DFT results

Formula & Symmetry & Case & Functional & Outward shift δz of outer O atoms with respect to mid-slab [Å] \\
\hline
ZnSeO$_3$ & #61 & (0 0 1) face, O termination above Zn & r2SCAN & -0.06 \\